{"formula": "c-boron nitride", "case": "titanium at the boron position, charge 0, spin 1/2, about D2d symmetry, nucleus: B with 4 N at 1.52 to 1.58 Å, 2.62 Å from the atom with the most spin, mean of 8 alike", "xc": "PBEsol on HSE06 geometries", "¹¹B Fermi contact term A_iso [MHz]": 13.1, "axial part b of the boron-11 hyperfine tensor (where A∥ = a + 2b) [MHz]": 1.34, "¹¹B nuclear quadrupole coupling eQV_zz/h [MHz]": 0.38, "N↑ − N↓ in the atom's Voronoi cell [electrons]": 0.009}